Simulation summary

a-Hf2Si2O5N2, reaction Si-N + H2 → Si-H + H-N of one molecule with one Si-N bond, for one 1.78 Å bond chosen to give a low-energy product, with 3 O plus 1 N around the Si under attack and 3 Si around the leaving N, at 116° and 120° to the bond / r2SCAN+rVV10 (remark: barely checked against measurements; a learned potential made the glass; probably about 0.2 eV too low, to judge by coupled cluster on molecules; the search is unsure in glasses with a metal) / reaction barrier measured from the free molecule and the empty glass: 1.53 eV / E_act with respect to the molecule's most favorable state next to the bond: 1.18 eV
hydroxylated hexagonal La2O3(0001), with 10.0 OH per nm², band of the bend of OH bonded to three La (one mode per cell) at the reacting site after the step O-H* + SiMe3(NMe2) → O-SiMe3* + HNMe2, 1.2 nm² cell / r2SCAN+rVV10 (remark: not checked against measurements; one of several forms of this termination; the product may have lower forms) / IR intensity per cell with the field normal to the surface: 3.2 km/mol